Simulation summary

Task: estimate the Boltzmann equation in PET-OMat, on a structure that the potential relaxed and DFT didn't result for Gd4O4Se3 in #8 (temperature: 300).
Answer: MLIP-BTE average phonon linewidth normalized by frequency at 300 K 1.50 %, relative weight of the Wigner coherence term in κ_lat at 300 K (BTE with an ML interatomic potential) 5.00 %, Γ_4ph/Γ_total of heat-carrying modes (300 K, BTE, ML potential) 6.0 % and phonon mean free path at 50% cumulative lattice thermal conductivity at 300 K (BTE, machine-learning potential) 21.6 nm

Q: What does Boltzmann equation in PET-OMat, on a structure that the potential relaxed and DFT didn't give for tetragonal Sr2NiWO6 (temperature: 300)?
A: The MLIP-BTE average phonon linewidth normalized by frequency at 300 K is 5.10 %, the relative weight of the Wigner coherence term in κ_lat at 300 K (BTE with an ML interatomic potential) is 20.00 %, the Γ_4ph/Γ_total of heat-carrying modes (300 K, BTE, ML potential) is 17.0 % and the phonon mean free path at 50% cumulative lattice thermal conductivity at 300 K (BTE, machine-learning potential) is 2.7 nm.

Task: estimate the Boltzmann equation in PET-OMat, on a structure that the potential relaxed and DFT didn't result for CuCrO4 in #2 (temperature: 300, grain: 20).
Answer: MLIP-BTE average phonon linewidth normalized by frequency at 300 K 4.10 %, relative weight of the Wigner coherence term in κ_lat at 300 K (BTE with an ML interatomic potential) 10.64 %, Γ_4ph/Γ_total of heat-carrying modes (300 K, BTE, ML potential) 19.6 % and phonon mean free path at 50% cumulative lattice thermal conductivity at 300 K (BTE, machine-learning potential) 16.4 nm

Q: What does Boltzmann equation in PET-OMat, on a structure that the potential relaxed and DFT didn't give for Rb2Mn3Te4 in #72 (temperature: 300)?
A: The MLIP-BTE average phonon linewidth normalized by frequency at 300 K is 4.16 %, the relative weight of the Wigner coherence term in κ_lat at 300 K (BTE with an ML interatomic potential) is 21.12 %, the Γ_4ph/Γ_total of heat-carrying modes (300 K, BTE, ML potential) is 24.5 % and the phonon mean free path at 50% cumulative lattice thermal conductivity at 300 K (BTE, machine-learning potential) is 6.8 nm.

Q: What does Boltzmann equation in PET-OMat, on a structure that the potential relaxed and DFT didn't give for CuCr2O4 in I41/amd (temperature: 300, grain: 20)?
A: The MLIP-BTE average phonon linewidth normalized by frequency at 300 K is 1.20 %, the relative weight of the Wigner coherence term in κ_lat at 300 K (BTE with an ML interatomic potential) is 4.47 %, the Γ_4ph/Γ_total of heat-carrying modes (300 K, BTE, ML potential) is 11.6 % and the phonon mean free path at 50% cumulative lattice thermal conductivity at 300 K (BTE, machine-learning potential) is 38.3 nm.